DFT results

SrSi(BO3)2 (R-3)
functional: DFT-HSE06
calculated E_gap: 7.51 eV

Rb3LiPb2F9 (P-3m1)
functional: DFT-r2SCAN
calculated E_gap: 0.00 eV

trigonal InVF6 (P-31c)
functional: DFT-HSE06
calculated E_gap: 3.69 eV

tetragonal Fr2Rb2OAt2 (I4/mmm)
functional: DFT-HSE06
calculated E_gap: 1.78 eV